DFT results

DFT (PBEsol) gives K2MnH6 [Fm-3m] (remark: doubtful) a harmonic average of the effective mass of holes over crystal directions of 2.932 m_0.
DFT (PBEsol) predicts that PbBiPO5 [P-1] has a harmonic average of the effective mass of holes over crystal directions of 2.118 m_0.
TASK predicts that BeZnSnGeP4 [I-4] has a harmonic average of the effective mass of holes over crystal directions of 0.241 m_0.
PBEsol+D3(BJ) gives orthorhombic Al2 Cu4 Ga1 In1 S8 [Amm2] a harmonic average of the effective mass of holes over crystal directions of 0.433 m_0.